Simulation summary

Calculations on a Ga atom (bonded to 4 O at 1.77 to 1.93 Å) in amorphous InGaZnO4 of low density (5.24 g/cm³) (defect-free, quenched sample 7) with LAK on r2SCAN geometries (remark: such values missed their lab check; a learned potential made the glass) yield a ⁷¹Ga QCC (C_Q) of 21.0 MHz.
Calculations on a Ga atom (bonded to 4 O at 1.82 to 1.86 Å) in amorphous In-Ga-Zn-O (In:Ga:Zn = 1:3:2) (quenched sample no. 3, free of defects) with r2SCAN with semicore states (remark: such values missed their lab check; a learned potential made the glass) yield a ⁷¹Ga QCC (C_Q) of -14.8 MHz.
Calculations on a Ga atom (with a share of the trapped electrons; neighbours O at 1.82, 1.96 and 1.97 Å; nearest metal Ga at 2.42 Å; 1.64 Å from the defect) at an O vacancy (charge 0; the missing O was bonded to 2 Ga and 2 Zn; nearest metals Ga at 1.6 Å, Ga at 1.7 Å, Zn at 2.6 Å, Zn at 2.8 Å and Zn at 3.3 Å) in amorphous Ga-Zn oxide (Ga:Zn = 1:2) with DFT-r2SCAN (remark: such values missed their lab check; a learned potential made the glass; includes a lasting rearrangement of the glass; the sign means little, as η is near 1) yield a ⁷¹Ga QCC (C_Q) of -19.7 MHz and an asymmetry parameter η of the electric field gradient tensor of 0.95.